When SnO$_2$:H (P42/mnm, 1.56% of O sites, [H] = 8.6×10²⁰ cm⁻³) (periodic charge-neutral doping, pristine r2SCAN lattice constants, SOC not included) is calculated with TASK on r2SCAN geometries (remark: the same calculation in HSE06 missed its lab check), the m$_{opt}$,∥c (undoped host, RBA, matched electron concentration) is 0.343 mₑ and the in-plane (⊥ c) electron optical mass for the rigid-band host at equal carrier concentration is 0.415 mₑ. We ran HSE06 on r2SCAN geometries on an H atom (neighbours Zn at 1.59 Å (which has 3 O), In at 2.08 Å (5 O); nearest O at 2.71 and 2.75 Å) at an O vacancy holding two H (charge 0; as two H on metals; the missing O was bonded to 2 In and 2 Zn; nearest metals Zn at 1.8 Å, Zn at 2.0 Å, In at 2.2 Å, Ga at 3.4 Å and Ga at 3.5 Å) in InGaZnO$_4$ quenched into the amorphous state at 270 K ps⁻¹ (remark: such values missed their lab check, which had only other elements; a learned potential made the glass; includes a lasting rearrangement of the glass) and found that its electric quadrupole coupling constant C_Q of the ²H nucleus is 0.064 MHz and its EFG asymmetry parameter η is 0.23. When an O atom (bonded to 2 Ga and 2 Zn; 3.21 Å from the defect) at an O vacancy (charge 0; the missing O was bonded to 1 In, 1 Ga and 2 Zn; nearest metals Ga at 1.4 Å, Zn at 1.4 Å, In at 2.5 Å, Zn at 2.7 Å and Zn at 3.4 Å) in amorphous In-Ga-Zn oxide (In:Ga:Zn = 1:3:2) is calculated with LAK on r2SCAN geometries (remark: such values missed their lab check; a learned potential made the glass), the ¹⁷O NMR quadrupolar coupling parameter C_Q is -2.51 MHz. We ran DD-r2SCAN on the (H$_\text{i}$ + Sn$_\text{Si}$) complex in diamond cubic Si (N↑ − N↓ equivalent to 1 μB at q = 0 and 0 μB at q = -1) (remark: one charge is never the lowest (negative U); such values missed their lab check) and found that its structural relaxation energy of the q = 0 state from the atomic positions of the q = -1 state is 0.10 eV, its HR factor, q = 0, starting at the q = -1 geometry is 5.4, its effective phonon energy at charge 0, 0/-1 configuration coordinate is 18 meV, its structural relaxation energy of the q = -1 state from the atomic positions of the q = 0 state is 0.11 eV, its HR factor, q = -1, starting at the q = 0 geometry is 5.6 and its effective phonon energy at charge -1, 0/-1 configuration coordinate is 19 meV. We ran transition-state theory on PBE0-D3(BJ) on the gas-phase reaction SnBr4 + NH3 → SnBr3(NH2) + HBr (remark: not checked against measurements; the saddle lies below the separated products; the barrier from the reactants' complex may be much higher) and found that its log10 of the effective first-order rate constant in s⁻¹ for 100 Pa of coreactant at 200 °C is -3.8, its log10 of the effective first-order rate constant in s⁻¹ for 100 Pa of coreactant at 300 °C is -2.5 and its log10 of the effective first-order rate constant in s⁻¹ for 100 Pa of coreactant at 400 °C is -1.6. We ran r2SCAN on the recoil ejection of O from the surface of α-cristobalite SiO2(101) with 4.9 Si-H per nm² (kick along the outward normal to the O atom, which has 2 O-Si bonds to the surface and lies 1.34 Å below the highest atom, 1.63 nm² cell at 0 K) and found that its mean length of its O-Si bonds to the surface (before the kick) is 1.62 Å, its net Bader charge of the kicked oxygen atom prior to recoil is -1.61 e and its average QTAIM charge of the Si atoms directly bonded to it before the impulse is 3.16 e. When the gas-phase dissociative electron attachment e⁻ + Al(MeCp)Me2 → Al(MeCp)Me + CH3⁻ is calculated with ωB97M-V//ωB97X-D3(BJ) (remark: not checked against measurements), the 0 K thermochemical limit for the reaction is 3.34 eV. We ran rev-vdW-DF2 on the reaction Co(acac)3(g) + Al(CH3)3(g) → CoAl(s) + 4 CH3CCH(g) + 6 CO(g) + 7 H2(g) (acac: acetylacetonate) (remark: this method missed its lab check, putting depositions too far uphill) and found that its electronic energy of reaction is 16.66 eV, its free energy change of the reaction at 200 °C, 1 bar of each gas is 4.22 eV, its free energy change of the reaction at 300 °C, 1 bar of each gas is 2.06 eV and its free energy change of the reaction at 400 °C, 1 bar of each gas is -0.10 eV. We ran rev-vdW-DF2 on an ordered monolayer of the silanetriol C6H8O3Si (O-H* + R-Si(OH)3 → O-Si(OH)2R* + H2O, R = phenyl) on hydroxylated α-Al$_2$O$_3$(0001) surface with 15.3 bridging OH groups per nm² (5.11 molecules per square nanometre, with 2 in the computational cell) (remark: this kind of calculation missed its lab check; the silanes aren't cross-linked) and found that its film thickness from the topmost atom of the uncoated substrate to the topmost atom of the monolayer, ignoring hydrogen is 6.5 angstrom. When aqueous-phase [TaO(C$_6$H$_4$NO$_2$)(OH)$_2$(H$_2$O)] (distorted octahedral, singlet, ligand bound by 1 carboxyl O and 1 ring N; ligand, in any protonation state: picolinate) is calculated with B3LYP-D4/C-PCM with no outer waters, the O–H bond length of the H with the most positive partial charge is 0.971 angstrom, the zero-point energy (ZPE) is 385.9 kJ mol⁻¹ and the coordination number of the Ta center is 6. When the reaction [C2H3O2]* + Ru(chd)(CO)3 → [C2H3O2]Ru(chd)(CO)2* + CO (Ru(chd)(CO)3 = tricarbonyl(1,3-cyclohexadiene)ruthenium) at a full inhibitor layer of acetic acid (bound by AcOH + NH2* → C2H3O2* + NH3; 4.3 per nm²), less one molecule per cell, on amorphous Si3N4 with 4.3 NH2 and 4.3 NH per nm² (1.16 nm² cell) is calculated with rev-vdW-DF2//r2SCAN+rVV10 (remark: not checked against measurements; from a constrained structure, not a true saddle; its edge-sharing tetrahedra may be unusually reactive; one patch of a glass that a learned potential made; the slab has a lower form), the TS energy relative to separated reactants is 1.21 eV and the barrier height measured from the adsorbed state is 1.85 eV. We ran rev-vdW-DF2 on the Mo(NH$_2$)F$_4$(a) + H(a) → Mo(NH$_2$)F$_3$(a) + HF(a) step on a β-Mo$_2$N(001) slab with both Mo and N in the terminating layer (remark: this method puts whole depositions too far uphill) and found that its ΔE$_{rxn}$ (species adsorbed separately) is 1.16 eV.